Simulation summary

Crystal & Space group & Case & Theory & Remark & Result \\
\hline
Hf₃C₂N & C2/m & - & PBEsol & - & DOS within ~0.4 eV of EF 0.191 states/eV per atom \\
In4AlGaAs6 & Cm & (010) surface, 6.3 Å film & PET-OMAD-S (machine-learned potential) & - & surface energy per unit area 0.58 J/m^2 \\
Mg₂ZnO₃(100) surface & C2/m & film 6.4 angstroms in thickness & PBE+D3(BJ) & - & electron affinity 3.02 eV \\
half-Heusler NiMnSb & F4̄3m & neutral antimony vacancy, 24 atoms per supercell & LDA & - & DOS within ~0.4 eV of EF 0.399 states/eV per atom; spin polarization ratio near the Fermi energy 34.26 %; total magnetic moment per cell 32.17 μ_B; highest spin moment of any atom 4.003 μ_B \\
HfMo(010) surface & Cmmm & film 7.4 angstroms in thickness & optB86b-vdW & - & workfunction 4.43 eV \\
alpha-Si₃N₄ & P31c & gallium-for-silicon substitution (site 2 of 2), site fraction 1/12 & WC & doubtful: it includes the strain energy of another functional's geometry & substitutional energy 3.70 eV \\
Ga₄As₃P & P4̄3m & - & PBEsol & - & S-wave velocity of the polycrystalline material 3.004 km/s; elastic Debye temperature θD 354.1 K \\
BSb & F-43m & - & LDA & - & average volume per atom 17.4 Å³/atom \\
GaAl3Sb4 & R3m & In substituting for Ga, 1 in 4 & PBE & - & a 4.424 Å; cell length c 43.26 Å; average of the 4 shortest interatomic distances from the doping site 2.815 Å; per-atom volume change ΔV/V0 1.198 % \\
IrCoSi₂(100) surface & P2₁ & film 9.1 angstroms in thickness & vdW-DF & - & workfunction 4.72 eV \\
PbCaTiRuO₆ & I4̄ & - & LDA & - & net spin moment 0.00 μ_B/atom \\
lithium-intercalated graphite (LiC₆) & - & (101̄0) surface, film 14.9 angstroms in thickness & PBE+D3 & doubtful: it includes the strain energy of another functional's geometry & surface energy per unit area 4.06 J/m^2 \\
AgGaSeTe(112̄0) surface & P3m1 & film 7.7 angstroms in thickness & PBEsol & doubtful: the cells may differ in a second way, such as a distortion that only some of them made, so their differences needn't come from the stated change & electron affinity 4.35 eV \\
Ga₂SeS & P3̄m1 & neutral gallium-on-selenium antisite, 32 atoms per supercell & PBE+D3(BJ) & doubtful: the moment doesn't fit the electron count, so bands are partly filled on this k-mesh & total magnetic moment per cell 0.778 μ_B; highest spin moment of any atom 0.101 μ_B \\
FeCoPdNi & Pm & - & PBEsol & - & mass density 9.847 g/cm3; average nearest-neighbour interatomic distance 2.442 Å; a 6.045 Å; b-axis lattice constant 2.670 Å; cell length c 9.199 Å; conventional unit cell angle β 107.5 deg \\
WO₂ & Cmcm & - & PBEsol & - & a 5.066 Å; b-axis lattice constant 4.803 Å; cell length c 4.767 Å \\
C49 TiSi₂(001) surface & Cmcm & film 9.0 angstroms in thickness & PBE & - & surface energy per unit area 1.58 J/m^2 \\
TaSiC₂ & P3m1 & arsenic-for-carbon substitution (site 1 of 6), site fraction 1/24 & r2SCAN+D3(BJ)-ATM & - & substitutional energy 1.57 eV \\
Mg₄CdSe₅ & R3m & - & PET-MAD-S 1.6 (machine-learned potential) & - & average volume per atom 26.9 Å³/atom \\
Bi₃V₃N₈ & Pm & hafnium-for-vanadium substitution (site 3 of 3), site fraction 1/6 & MACE-MPA-0 (machine-learned potential) & - & substitutional energy -1.54 eV \\
α-PbO2-type SnO₂ & - & neutral tin vacancy, 48 atoms per supercell & BLYP & - & total magnetic moment per cell 4 μ_B; highest spin moment of any atom 0.719 μ_B \\
InGaSb2 & P-4m2 & neutral Sb vacancy (next to 4 In), 24-atom cell, from the pure elements & PET-OMat-S+D3(BJ) (machine-learned potential) & - & ΔEf 1.70 eV \\
Hf₃Si₂(100) surface & P4/mbm & film 7.0 angstroms in thickness & r²SCAN & - & DOS within ~0.2 eV of EF 1.013 states/eV per atom \\
Cd₂AsI(112̄0) surface & R3m & film 4.5 angstroms in thickness & PBEsol & - & average nearest-neighbour interatomic distance 2.608 Å; film thickness measured between the outermost atomic centers 3.232 Å; shortest interatomic distance d_min 2.526 Å \\